Calculated properties

crystal & space group & system & method & remark & result \\
\hline
CO2 & Pa-3 & at 4 GPa & r2SCAN+D3(BJ) & - & average electron effective mass 0.78 mₑ \\
Co$_3$PdGeSi$_3$ & R3 & 10 GPa & GGA-PBEsol & - & V/N 11.3 Å^3/atom \\
Ni$_2$Ag$_7$ & Fmmm & - & WC & doubtful: it includes the strain energy of another functional's geometry & E − E(I4/mmm) 20.37 meV per atom \\
SnSi$_4$ & I4$_1$/amd & - & GFN1-xTB (tight binding) & - & G$_{VRH}$ 35.17 GPa; Young's modulus (Voigt–Reuss–Hill average) 92.13 GPa; single-crystal elastic constant C11 134.8 GPa; single-crystal elastic constant C12 41.73 GPa; single-crystal elastic constant C13 63.81 GPa; single-crystal elastic constant C33 118.1 GPa \\
CaSr$_3$O$_4$ & Pm-3m & - & HSE & - & calculated minimum direct band gap 4.841 eV \\
TaVMoGa4 & I-4m2 & - & r2SCAN+SOC & - & V/N 15.1 Å^3/atom \\
Ti$_2$BN & Cmcm & -1.5% [010] uniaxial strain & r2SCAN-L & - & average DOS within approximately ±0.2 eV of the Fermi level 0.379 states/eV per atom \\
GaAl3P3As & R3m & on the lattice of GaAl3P3Sb & LDA & - & directional harmonic mean hole mass ⟨1/m$_h$*⟩⁻¹ 0.260 mₑ; G$_{VRH}$ 47.17 GPa; Young's modulus (Voigt–Reuss–Hill average) 113.9 GPa; single-crystal elastic constant C11 134.8 GPa; single-crystal elastic constant C12 33.66 GPa \\
Ta$_4$Si$_3$P & R-3m & - & HSE & - & calculated E$_g$ 0.00 eV \\
FePdMn2N & P4/mmm & - & rSCAN & - & net magnetic moment μ 2.11 μ_B/atom \\
YPdHg & P-62m & - & PET-MAD-S 1.6 (machine-learned potential) & - & heat of formation -0.78 eV atom⁻¹ \\
Ag2SiO3 & P212121 & +1.5% biaxial strain in the (001) plane & HSE & - & calculated minimum direct band gap 2.089 eV \\